Formula; Case; Method; Remark; Result
Cl-modified Si(100) (10.2 Cl nm⁻² added to the bare p(2×2) buckled-dimer reconstruction); one impact of a neutral 50 eV Ar atom, incident along the normal, aimed at a point 0.1 Å from the highest atom, which is Cl, on a line that passes 0.10 Å from Cl 1.0 Å above the top and 1.68 Å from Si at the top, slab at 0 K, depths below the host's highest atom, negative above it; r2SCAN molecular dynamics; one trajectory, not a mean; "kinetic energy of the projectile (at 61.7 fs) 0.09 eV; kinetic energy of the projectile (at 102.9 fs) 0.10 eV; kinetic energy of the projectile (at 144.9 fs) 0.13 eV"
pristine TiN(100); one impact of a neutral 15 eV Ar atom, incident along the normal, aimed at a point 0.1 Å from the highest Ti atom, on a line that passes 0.10 Å from Ti 0.2 Å below the top and 0.10 Å from N 2.2 Å below the top, slab at 0 K, depths below the host's highest atom, negative above it; r2SCAN molecular dynamics; one trajectory, not a mean; "kinetic energy of the projectile (at 59.7 fs) 1.97 eV; kinetic energy of the projectile (at 79.3 fs) 2.52 eV; kinetic energy of the projectile (at 99 fs) 2.66 eV; kinetic energy of the projectile (at 115.8 fs) 2.64 eV; kinetic energy of the projectile (at 132.6 fs) 2.63 eV; kinetic energy of the projectile (at 152.3 fs) 2.62 eV"
bare monoclinic HfO2(-111); one impact of a neutral 25 eV C atom, incident along the normal, on a line that passes 0.80 Å from O 1.2 Å below the top and 1.59 Å from Hf 1.2 Å below the top, slab at 0 K, depths below the host's highest atom, negative above it; r2SCAN molecular dynamics; "the total energy wasn't well conserved; one trajectory, not a mean"; "kinetic energy of the projectile (at 17.5 fs) 13.36 eV; kinetic energy of the projectile (at 20.3 fs) 11.47 eV; kinetic energy of the projectile (at 38.9 fs) 5.50 eV; kinetic energy of the projectile (at 73 fs) 2.19 eV; kinetic energy of the projectile (at 109 fs) 1.92 eV; kinetic energy of the projectile (at 203.5 fs) 0.34 eV"
a-SiO2 with 1.4 free OH/nm²; one impact of a neutral 25 eV Xe atom, incident along the normal, on a line that passes 0.34 Å from O 0.6 Å below the top and 1.46 Å from Si 1.2 Å below the top, slab at 0 K, depths below the host's highest atom, negative above it; r2SCAN molecular dynamics; "the total energy wasn't well conserved; one trajectory, not a mean; a learned potential made the glass"; "kinetic energy of the projectile (at 1.3 fs) 25.03 eV; kinetic energy of the projectile (at 11.8 fs) 24.91 eV; kinetic energy of the projectile (at 22.3 fs) 23.90 eV; kinetic energy of the projectile (at 34.3 fs) 18.94 eV; kinetic energy of the projectile (at 37.3 fs) 17.22 eV; kinetic energy of the projectile (at 47.8 fs) 12.39 eV"
Cl-passivated 2×1 Ge(100) surface with each dimer atom capped by a single Cl; one impact of a neutral 25 eV Ar atom, incident along the normal, on a line that passes 0.90 Å from Cl 2.0 Å above the top and 0.65 Å from Ge at the top, slab at 0 K, depths below the host's highest atom, negative above it; r2SCAN molecular dynamics; one trajectory, not a mean; "kinetic energy of the projectile (at 37.5 fs) 8.67 eV; kinetic energy of the projectile (at 48.2 fs) 8.46 eV; kinetic energy of the projectile (at 70.5 fs) 6.04 eV; kinetic energy of the projectile (at 116.8 fs) 1.99 eV; kinetic energy of the projectile (at 137.2 fs) 1.92 eV; kinetic energy of the projectile (at 179.8 fs) 2.21 eV"
uncovered Ru(0001) substrate; one impact of a neutral 75 eV Ar atom, incident along the normal, aimed at a point 0.1 Å from the middle of the widest gap between the top atoms, on a line that passes 1.46 Å from Ru at the top and 1.58 Å from Ru at the top, slab at 0 K, depths below the host's highest atom, negative above it; r2SCAN molecular dynamics; one trajectory, not a mean; kinetic energy of the projectile (at 112.4 fs) 8.84 eV
reconstructed, unterminated β-Si3N4(0001) slab; one impact of a neutral 25 eV N atom, incident along the normal, aimed at a point 0.1 Å from the highest Si atom, on a line that passes 0.10 Å from Si 0.6 Å below the top and 1.66 Å from N at the top, slab at 0 K, depths below the host's highest atom, negative above it; r2SCAN molecular dynamics; one trajectory, not a mean; "kinetic energy of the projectile (at 0.5 fs) 25.03 eV; kinetic energy of the projectile (at 3.9 fs) 25.02 eV; kinetic energy of the projectile (at 7.3 fs) 24.82 eV; kinetic energy of the projectile (at 10.7 fs) 23.86 eV; kinetic energy of the projectile (at 14.2 fs) 3.87 eV; kinetic energy of the projectile (at 17.6 fs) 3.03 eV"